Calculated properties

RbNa(O2)2 (P-1) was studied in r2SCAN shifted to the HSE06 gap, where its n_∞ equals 1.58, its high-frequency dielectric constant equals 2.51, its 589 nm refractive index equals 1.86, its long-wavelength birefringence equals 0.275, its double refraction for 589 nm light equals 0.496 and its direct-transition absorption onset at α = 1 × 10⁴ cm⁻¹ equals 2.20 eV.
MgFeSn2O6 (P1) was studied in r2SCAN+U shifted to the HSE06 gap, where its n_∞ equals 1.95, its high-frequency dielectric constant equals 3.82, its 589 nm refractive index equals 2.00, its long-wavelength birefringence equals 0.039, its double refraction for 589 nm light equals 0.046 and its direct-transition absorption onset at α = 1 × 10⁴ cm⁻¹ equals 3.49 eV.
Within r2SCAN+U shifted to the HSE06 gap, YMnCrO6 (P-31c) is found to have a n_∞ of 2.59, a high-frequency dielectric constant of 6.69, a 589 nm refractive index of 3.26, a long-wavelength birefringence of 0.147, a double refraction for 589 nm light of 0.005 and a direct-transition absorption onset at α = 1 × 10⁴ cm⁻¹ of 1.90 eV.
Ca3BiSb (Pmmn) was studied in r2SCAN+rVV10 shifted to the HSE06 gap, where its n_∞ equals 3.10, its high-frequency dielectric constant equals 9.59, its 589 nm refractive index equals 4.19, its long-wavelength birefringence equals 0.120, its double refraction for 589 nm light equals 0.224 and its direct-transition absorption onset at α = 1 × 10⁴ cm⁻¹ equals 1.77 eV.
Rb2KF3 (Immm) was studied in r2SCAN shifted to the HSE06 gap, where its n_∞ equals 1.42, its high-frequency dielectric constant equals 2.02, its 589 nm refractive index equals 1.43, its long-wavelength birefringence equals 0.001, its double refraction for 589 nm light equals 0.001 and its Abbe number V_d equals 95.
Within r2SCAN shifted to the HSE06 gap, Tl2CrHf2S6 (C2/m) is found to have a n_∞ of 2.84, a high-frequency dielectric constant of 8.04, a 589 nm refractive index of 2.35, a long-wavelength birefringence of 0.194, a double refraction for 589 nm light of 0.542 and a direct-transition absorption onset at α = 1 × 10⁴ cm⁻¹ of 1.33 eV.
C16H11AgN4O3 (P-1) was studied in r2SCAN+rVV10 shifted to the HSE06 gap, where its n_∞ equals 1.96, its high-frequency dielectric constant equals 3.84, its 589 nm refractive index equals 2.11, its long-wavelength birefringence equals 0.876, its double refraction for 589 nm light equals 1.117 and its direct-transition absorption onset at α = 1 × 10⁴ cm⁻¹ equals 2.42 eV.
AgSbSe2F6 (C2/c) was studied in r2SCAN shifted to the HSE06 gap, where its n_∞ equals 1.83, its high-frequency dielectric constant equals 3.35, its 589 nm refractive index equals 1.90, its long-wavelength birefringence equals 0.083, its double refraction for 589 nm light equals 0.091 and its Abbe number V_d equals 15.
Within r2SCAN shifted to the HSE06 gap, K4MgZnSn2 (C2/m) is found to have a n_∞ of 3.23, a high-frequency dielectric constant of 10.5, a 589 nm refractive index of 4.01, a long-wavelength birefringence of 0.818, a double refraction for 589 nm light of 1.422 and a direct-transition absorption onset at α = 1 × 10⁴ cm⁻¹ of 0.92 eV.
Within r2SCAN shifted to the HSE06 gap, ZnAlPS (R3m) is found to have a n_∞ of 2.48, a high-frequency dielectric constant of 6.16, a 589 nm refractive index of 2.61, a long-wavelength birefringence of 0.005, a double refraction for 589 nm light of 0.006 and an Abbe number V_d of 16.
Within r2SCAN shifted to the HSE06 gap, Na3LiBi2O6 (C2/m) is found to have a n_∞ of 2.76, a high-frequency dielectric constant of 7.62, a 589 nm refractive index of 1.75, a long-wavelength birefringence of 1.006, a double refraction for 589 nm light of 0.665 and a direct-transition absorption onset at α = 1 × 10⁴ cm⁻¹ of 0.90 eV.
C6H11O5N (P1) was studied in r2SCAN+rVV10 shifted to the HSE06 gap, where its n_∞ equals 1.59, its high-frequency dielectric constant equals 2.53, its 589 nm refractive index equals 1.60, its long-wavelength birefringence equals 0.082, its double refraction for 589 nm light equals 0.086 and its Abbe number V_d equals 71.
Within r2SCAN+rVV10 shifted to the HSE06 gap, C5H8LiNO4 (P212121) is found to have a n_∞ of 1.60, a high-frequency dielectric constant of 2.55, a 589 nm refractive index of 1.61, a long-wavelength birefringence of 0.062, a double refraction for 589 nm light of 0.067 and an Abbe number V_d of 57.
Na3LiZnFeO6 (C2) was studied in r2SCAN+U shifted to the HSE06 gap, where its n_∞ equals 2.79, its high-frequency dielectric constant equals 7.78, its 589 nm refractive index equals 2.42, its long-wavelength birefringence equals 0.995, its double refraction for 589 nm light equals 1.054 and its direct-transition absorption onset at α = 1 × 10⁴ cm⁻¹ equals 1.24 eV.
In experiments on MnTiO3 (R-3), the refractive index is 2.481 (pyrophanite, at 589 nm, in the basal plane) and the size of the birefringence is 0.27 (pyrophanite, at 589 nm). pyrophanite (MnTiO3) was studied in r2SCAN+U shifted to the HSE06 gap, where its n_∞ equals 2.25, its high-frequency dielectric constant equals 5.05, its 589 nm refractive index equals 2.35, its long-wavelength birefringence equals 0.115, its double refraction for 589 nm light equals 0.125 and its Abbe number V_d equals 15.
CsTiSe2 (C2/c) was studied in r2SCAN+rVV10 shifted to the HSE06 gap, where its n_∞ equals 2.18, its high-frequency dielectric constant equals 4.75, its 589 nm refractive index equals 2.34, its long-wavelength birefringence equals 0.406, its double refraction for 589 nm light equals 0.558 and its direct-transition absorption onset at α = 1 × 10⁴ cm⁻¹ equals 2.04 eV.
SnMoF6 (P-1) was studied in r2SCAN+U shifted to the HSE06 gap, where its n_∞ equals 1.74, its high-frequency dielectric constant equals 3.02, its 589 nm refractive index equals 1.82, its long-wavelength birefringence equals 0.076, its double refraction for 589 nm light equals 0.171 and its direct-transition absorption onset at α = 1 × 10⁴ cm⁻¹ equals 2.27 eV.
Within r2SCAN+rVV10 shifted to the HSE06 gap, KSrBeCl5 (C2/c) is found to have a n_∞ of 1.60, a high-frequency dielectric constant of 2.57, a 589 nm refractive index of 1.62, a long-wavelength birefringence of 0.015, a double refraction for 589 nm light of 0.016 and an Abbe number V_d of 51.
C15H8OCl4 (P1) was studied in r2SCAN+rVV10 shifted to the HSE06 gap, where its n_∞ equals 1.94, its high-frequency dielectric constant equals 3.78, its 589 nm refractive index equals 2.08, its long-wavelength birefringence equals 0.584, its double refraction for 589 nm light equals 0.810 and its direct-transition absorption onset at α = 1 × 10⁴ cm⁻¹ equals 3.09 eV.
Within r2SCAN+U shifted to the HSE06 gap, Sr2Ni(SeO3)3 (P-1) is found to have a n_∞ of 1.83, a high-frequency dielectric constant of 3.34, a 589 nm refractive index of 1.86, a long-wavelength birefringence of 0.047, a double refraction for 589 nm light of 0.049 and an Abbe number V_d of 38.
Within r2SCAN+rVV10 shifted to the HSE06 gap, RbHg2UCl6 (P-3m1) is found to have a n_∞ of 1.90, a high-frequency dielectric constant of 3.60, a 589 nm refractive index of 2.00, a long-wavelength birefringence of 0.012, a double refraction for 589 nm light of 0.019 and a direct-transition absorption onset at α = 1 × 10⁴ cm⁻¹ of 2.61 eV.
Within r2SCAN shifted to the HSE06 gap, Fr3TeF8 (I-42m) is found to have a n_∞ of 1.71, a high-frequency dielectric constant of 2.93, a 589 nm refractive index of 1.54, a long-wavelength birefringence of 0.052, a double refraction for 589 nm light of 0.045 and a direct-transition absorption onset at α = 1 × 10⁴ cm⁻¹ of 1.50 eV.
HoCrTeO6 (P-31c) was studied in r2SCAN+U shifted to the HSE06 gap, where its n_∞ equals 1.94, its high-frequency dielectric constant equals 3.76, its 589 nm refractive index equals 1.97, its long-wavelength birefringence equals 0.086, its double refraction for 589 nm light equals 0.094 and its Abbe number V_d equals 40.
CsAlP2Se2S5 (C2) was studied in r2SCAN+rVV10 shifted to the HSE06 gap, where its n_∞ equals 2.24, its high-frequency dielectric constant equals 5.00, its 589 nm refractive index equals 2.34, its long-wavelength birefringence equals 0.155, its double refraction for 589 nm light equals 0.199 and its Abbe number V_d equals 15.